We ran MACE-MPA-0 (machine-learned potential) on monoclinic InAgSTe (No. 9) and found that its mean atomic volume is 30 Å^3/atom.

We ran PBEsol on Al5N2PAs2 (R3m) and found that its mean atomic volume is 17 Å^3/atom.

We ran r2SCAN on Cu2Sc2S3Te (C2) and found that its effective mass of electrons is 0.58 m_e.

When K4OBrI (I4mm, No. 107) is calculated with LDA (remark: doubtful), the directional harmonic mean hole mass ⟨1/m$_h$*⟩⁻¹ is 1.340 m_e.